Calculated properties

AgCd2AlS4 [I-42m], V_{Al} | r2SCAN with HSE06 band edges (remark: further charges may be stable) | FWHM at 300 K of the luminescence from electron capture by a centre of charge 0: 0.26 eV
zinc-blende ZnS [F-43m], Sb_{S} | HSE | FWHM at 300 K of the luminescence from electron capture by a centre of charge 0: 0.39 eV
Bi4Ti3O12 [Pc], N on O's site, site 2a at 0.36 0.48 1.0 | r2SCAN with HSE06 band edges | FWHM at 300 K of the luminescence from electron capture by a centre of charge 0: 0.55 eV
Ca2VO4Cl [Pbcm], O_{Cl} | r2SCAN with HSE06 band edges | full width at half maximum of the emission band at 300 K for hole capture at charge -1: 0.67 eV
o-silicon phosphide, O_{P}, site 4a at 0 0.11 0.35 | r2SCAN+rVV10 with HSE06 band edges | FWHM at 300 K of the luminescence from electron capture by a centre of charge 0: 0.43 eV
ordered Cd0.5Zn0.5Se [P-4m2], Se_{i} | r2SCAN+rVV10 with HSE06 band edges | FWHM at 300 K of the luminescence from electron capture by a centre of charge +1: 0.27 eV
Sr2InTaO6 [P21/c], Li on Sr's site | r2SCAN with HSE06 band edges | FWHM at 300 K of the luminescence from electron capture by a centre of charge 0: 0.65 eV
In6MoO12 [R-3], Mn_{In} | r2SCAN with HSE06 band edges (remark: further charges may be stable) | full width at half maximum of the emission band at 300 K for hole capture at charge 0: 0.64 eV
calcium peroxide (CaO2) [C2/c], N_{O} | r2SCAN with HSE06 band edges | full width at half maximum of the emission band at 300 K for hole capture at charge -1: 0.83 eV
Mg2SnGeP4 [I-4], Sb on Ge's site | r2SCAN with HSE06 band edges | full width at half maximum of the emission band at 300 K for hole capture at charge 0: 0.28 eV
trigonal yttrium oxyfluoride, N_{O} | HSE | FWHM at 300 K of the luminescence from electron capture by a centre of charge 0: 0.72 eV
La2Ag2O2TeSe [P4mm], V_{O} | r2SCAN with HSE06 band edges (remark: further charges may be stable) | FWHM at 300 K of the luminescence from electron capture by a centre of charge +2: 0.40 eV